Computed values

Task: estimate the r2SCAN meta-GGA result for HfCoPt2 (space group P4/mmm).
Answer: magnetic moment 0.00 Bohr magnetons per atom

Q: What does r2SCAN+rVV10 give for YGeTe3 (space group C2/m)?
A: The magnetic moment is 0.00 Bohr magnetons per atom.

Task: estimate the r2SCAN+rVV10 result for Sc10In3Te3 (scandium indium telluride) (space group P-62m).
Answer: magnetic moment 0.00 Bohr magnetons per atom

Task: estimate the r2SCAN meta-GGA result for NiAuIn4 intermetallic (space group P4/mmm).
Answer: magnetic moment 0.00 Bohr magnetons per atom